DFT results

reaction Rh(acac)(cod)* + H* → Rh(cod)* + Hacac* on Rh(111) precovered with 10.2 H per nm², 1.57 nm² cell, Hacac: acetylacetone (enol), acac: acetylacetonate, cod: 1,5-cyclooctadiene
functional: harmonic transition-state theory on r2SCAN+rVV10//rev-vdW-DF2
remark: the same calculation in rev-vdW-DF2 missed its lab check on clean surfaces' barriers; the barrier may be too low, as DFT didn't follow the whole path; DFT didn't follow the whole path; the slab's lower magnetic state isn't used; may be too fast, as any rise to the separated fragments isn't counted
200 °C forward rate constant per site at unit coverages, log10(k/s⁻¹): -0.8
300 °C forward rate constant per site at unit coverages, log10(k/s⁻¹): 1.9
400 °C forward rate constant per site at unit coverages, log10(k/s⁻¹): 3.8

SiIN(C(CH3)(NCH3))(CH3)* + I* formation from SiI2N(C(CH3)(NCH3))(CH3)* on (100)-oriented, Co/Si-terminated CoSi
functional: harmonic transition-state theory on rev-vdW-DF2
remark: this method missed its lab check on barriers; the saddle has no imaginary mode on a rigid slab
log10(kf/s⁻¹) at 200 °C: 12.8
log10(kf/s⁻¹) at 300 °C: 12.9
log10(kf/s⁻¹) at 400 °C: 12.9